Simulation summary

Q: What does HSE06 on r2SCAN geometries give for a Ga atom (bonded to 5 O; 2.35 Å from the defect) at interstitial H (charge +1; as a hydroxyl; nearest metals Ga at 2.4 Å, Ga at 2.5 Å, In at 2.7 Å, Ga at 2.8 Å and Ga at 3.0 Å) in a-In-Ga-O (cation ratio In:Ga = 1:5) (remark: such values missed their lab check; a learned potential made the glass)?
A: The gallium-71 quadrupolar coupling C_Q is 7.7 MHz.

Q: What does DFT-PBEsol give for the Σ13 (510)[001] symmetric tilt grain boundary in diamond-cubic Si (remark: from thin grains and few k-points, so it can be tenths of an eV off; a lower structure may exist)?
A: The highest occupied level relative to the bulk valence band maximum is -0.27 eV and the lowest unoccupied level relative to the bulk conduction band minimum is 0.06 eV.

Task: estimate the rev-vdW-DF2 result for an ordered monolayer of the phosphonic acid C6H7O3P (R-PO(OH)2 → RPO3* + H2, R = phenyl) on bare Co(0001) (3.81 molecules per nm², 2 per cell) (remark: this kind of calculation missed its lab check; such tilts were far too large).
Answer: mean θ_tilt (tail axis to surface normal) 9 °

Q: What does optB88-vdW//rev-vdW-DF2 give for the reaction PF3* → PF2* + F* on Mo(110) (remark: the same calculation in rev-vdW-DF2 missed its lab check)?
A: The intrinsic activation energy of the surface step, from the adsorbed reactant is 0.27 eV and the apparent activation barrier, referenced to the gas-phase reactant is -1.26 eV.